Computed values

At the r²SCAN level, LiLa₂TcO₆ in P2₁/c shows an average volume per atom of 12 Å³/atom.
According to r2SCAN+rVV10, C₁₀H₂₁Br₂N₃ in P2₁ has an average volume per atom of 10 Å³/atom.
According to r²SCAN, AgCuSbS₄ in Imma has an average volume per atom of 21 Å³/atom.
At the r²SCAN level, V₂Cr₂Mn in Cmcm shows an average volume per atom of 13 Å³/atom.